Simulation summary

Crystal	Symmetry	System	Method	Remark	Result
YTaN2(10-10) slab	R-3m	5.6 Å slab	hybrid DFT (HSE06)	-	calculated band gap 0.0 eV
Ni6ZnAl8	R-3	copper at the aluminum position (11-fold site), 1 in every 16 substituted	DFT-PBEsol	-	substitution energy 1.4 eV
La2Mn5B4	Fmmm	-	DFT (r2SCAN)	-	energy of formation -0.2 eV/atom
MgPtPd4	Cmmm	-	MACE-MPA-0 (machine-learned potential)	-	bulk modulus 137 GPa
CaCu2AlS4	I-42m	gallium at the aluminum position, 1 in every 4 substituted	hybrid DFT (HSE06)	-	density of states within about 0.4 eV of the Fermi level 0.286 states/eV per atom
Ga3P2As	P3m1	neutral Ga interstitial, 48-atom cell, from the pure elements	hybrid DFT (HSE06)	doubtful: it includes the strain energy of another functional's geometry	defect formation energy 3.4 eV
TiRh2Si	I4/mmm	-	DFT-PBEsol	-	elastic constant C13 180.7 GPa; elastic constant C33 352.1 GPa; elastic constant C44 67.61 GPa; Poisson's ratio (Hill average) 0.380
SrAgCu(11-20) slab	P-6m2	11.2 Å slab	DFT (r2SCAN)	-	work function 3.1 eV